We ran PBEsol on KLaHfPbO6 [F-43m] (at the lattice parameters of KLaHfTiO6) and found that its average nearest-neighbour interatomic distance is 2.136 angstrom and its average Pb-site bond length (6 nearest neighbors) is 2.026 angstrom. We ran PBEsol on CsKAgGaCl6 [P4_2/mmc] (at the lattice parameters of CsKAgInCl6) and found that its average nearest-neighbour interatomic distance is 2.680 angstrom and its average Ga-site bond length (6 nearest neighbors) is 2.425 angstrom. When Pd2Au2In3Sn [Amm2] (+2.4% uniaxial strain along [001], other dimensions held) is calculated with LDA, the average nearest-neighbour interatomic distance is 2.782 angstrom, the d_min(In–first shell) is 2.758 angstrom and the maximum first-shell In–neighbour separation r_max is 3.107 angstrom. We ran PBE on GaRu3C [Pm-3m] (at the lattice parameters of ZrRu3C) and found that its average nearest-neighbour interatomic distance is 2.213 angstrom and its average Ga-site bond length (12 nearest neighbors) is 2.891 angstrom.